Within r²SCAN, HfMnGe (space group P-62m) is found to have a density of 10.23 g/cm³, an energy above competing phases of -129 meV/atom, a cohesive energy of 5.12 eV/atom and a states at Fermi level of 0.39 per eV per atom.

Within r²SCAN, LiCuAl₂S₄ (space group I4̄) is found to have a density of 2.77 g/cm³, an energy above competing phases of 6 meV/atom and a cohesive energy of 4.27 eV/atom.